F on N's site in a stack of monoclinic HfO2(010) between TiN(001) electrodes, in the electrode's outer plane at interface 1, at a site bonded to 5 Ti, 9.4×10¹³ per cm²
functional: r2SCAN
remark: one site in one model
minimum bond length at the F atom (F–Ti bond): 2.26 Å
charge state of the F atom by Bader charge partitioning: -0.87 e